Calculated properties

When β-Ga2O3 (C2/m) with 4.17% Mn occupancy of the Ga sublattice (N_Mn = 1.6×10²¹ cm⁻³) (periodically repeated neutral dopants, site with 6 O neighbors and point symmetry m, r2SCAN lattice constants of the pristine host, no SOC) is calculated with LAK on r2SCAN geometries (remark: not checked against measurements; another form is close in energy, and other methods may prefer it), the calculated average energy of the lowest majority-spin Mn d gap state above the VB edge is 1.74 eV, the calculated bottom of the lowest majority-spin Mn d level in the gap (above the valence band edge) is 1.68 eV, the calculated upper edge of the lowest majority-spin Mn d gap state, relative to the VBM is 1.81 eV, the filling of the lowest majority-spin Mn d level in the forbidden gap is 100 % and the share on Mn of the lowest majority-spin Mn d level in the gap is 59 %.